Simulation summary

amorphous In-Ga-Zn-O (In:Ga:Zn = 1:1:2), Zn atom (bonded to 4 O; 2.87 Å from the defect) at an O vacancy holding one H (charge -1; as H on metal; the missing O was bonded to 1 In and 2 Zn; nearest metals Zn at 1.9 Å, Zn at 2.3 Å, Zn at 2.9 Å, In at 2.9 Å and Zn at 3.3 Å)
functional: r2SCAN meta-GGA
remark: such values missed their lab check; a learned potential made the glass; it may ionize in a larger cell; metals trap two of the electrons, and in HSE06 such forms are almost never as stable as charge +1; includes a lasting rearrangement of the glass
quadrupole coupling C_Q of ⁶⁷Zn: -11.7 MHz
field-gradient asymmetry η: 0.69

SiH3SiH2SiH2 on Si-terminated tetragonal WSi2(112)
functional: rev-vdW-DF2
shortest bond from adsorbate Si to surface Si: 2.35 Å
Si-H bond length within the adsorbate: 1.50 Å
Si-Si bond length within the adsorbate: 2.35 Å

gas-phase dissociation Nb(NtBu)H⁺ → NbH⁺ + NtBu
functional: ωB97M-V//ωB97X-D3(BJ)
remark: not checked against measurements; unsure, as CCSD(T) disagrees
dissociation energy at 0 K: 5.68 eV

Si (elemental silicon), Ag_Si defect, charge -1, spin 1, about C3v symmetry, nucleus: Si with 4 Si at 2.35 to 2.36 Å, 6.02 Å from the atom with the most spin, mean of 3 alike
functional: r2SCAN on HSE06 geometries
remark: the ground state is unsure
net spin on the atom (in its Voronoi cell): 0.021 electrons

HfZrO4 (space group Pc), Al on Zr's site next to interstitial H, polar orthorhombic phase, Hf and Zr in alternate (001) planes, charge -2, atom: O with 1 Al at 2.00 Å, 2 Hf at 2.10 to 2.24 Å and 1 Zr at 2.39 Å, 2.0 Å from the defect
functional: PBEsol ΔSCF on r2SCAN geometries
remark: such values missed their lab check
core-level O 1s binding-energy shift (relative to the same site in the perfect crystal): -0.53 eV
core-level O 1s binding-energy shift (relative to the mean over O's sites in the perfect crystal): -0.31 eV

gas-phase reaction Sn(OtBu)4 + H2S → Sn(OtBu)3(SH) + tBuOH
functional: r2SCAN-D4//PBE0-D3(BJ)
remark: not checked against measurements; the barrier from the reactants' complex may be much higher
activation enthalpy at 298 K (one step, from separated reactants): 12.2 kJ/mol

monoclinic HfO2 (space group P21/c), interstitial Rh, net spin 0 μB at charge +1 and 1 μB at charge 0
functional: DD-r2SCAN
remark: one charge is never the lowest (negative U); the host also self-traps holes; such barriers missed their lab check, and real ones can be far lower
classical capture barrier from the configuration-coordinate curves (hole capture at charge 0): 2.05 eV
Marcus capture barrier (hole capture at charge 0): 1.69 eV

Hf0.75Zr0.25O2 in the polar orthorhombic phase (space group Pca2_1, No. 29) with uncompensated V_O on 3.12% of O sites, cell relaxed to zero stress, single Hf24Zr8O62 SQS, all units switched together via the tetragonal structure
functional: DFT-LDA
remark: not checked against measurements
switching barrier: 65.2 meV per formula unit
energy of the reversed state relative to the start, with the dopants left in place: 0.4 meV per formula unit
spontaneous polarization (half the charge switched along c): 58.4 μC/cm²

germanium dangling bond back-bonded to three germanium atoms near the interface of GeO2 with Ge(111), in the germanium, 1.0 Å away from interface 1
functional: r2SCAN meta-GGA
remark: one site in one model; shallow levels aren't counted
stable charge across the gap of Ge: -1 e

uncovered (111) face of rhodium, O atom (in C8H10O2Ru; bonded to C; one of 2 alike) of the adsorbed product of the step Ru(dmbd)(CO)3 → Ru(dmbd)(CO)2* + CO* (dmbd = 2,3-dimethylbutadiene), adsorbate coverage of 1.01 per nm²
functional: PBEsol ΔSCF on r2SCAN+rVV10 geometries
remark: not checked against measurements; the product may have lower forms
core-level O 1s binding-energy shift (relative to O bonded to C in gaseous Ru(dmbd)(CO)3, after adding the adsorbate-free surface's work function): -2.91 eV

hexagonal Sn3Zr5C (space group P63/mcm), relaxed using the r2SCAN functional
functional: r2SCAN + spin-orbit coupling + Boltzmann transport with a constant mean free path
remark: not checked against measurements
transverse orbital magnetoresistance Δρ/ρ (averaged over three axes, with field times mean free path at 100 T nm): 2.5 %
transverse orbital magnetoresistance Δρ/ρ (averaged over three axes, with field times mean free path at 1000 T nm): 57 %
longitudinal orbital magnetoresistance Δρ/ρ (averaged over three axes, with field times mean free path at 100 T nm): 1.2 %
longitudinal orbital magnetoresistance Δρ/ρ (averaged over three axes, with field times mean free path at 1000 T nm): 16 %

the gas-phase dissociative ionization e⁻ + CH3CHFCH3 → iPr⁺ + F + 2 e⁻, parent molecule: 2-fluoropropane
functional: PBE0-D3(BJ)//ωB97X-D3(BJ)
thermochemical threshold energy at 0 K: 12.11 eV